Calculated properties

formula	symmetry	method	formation energy [eV/atom]
LaVO4	P21/c	GGA-PBEsol	-3.07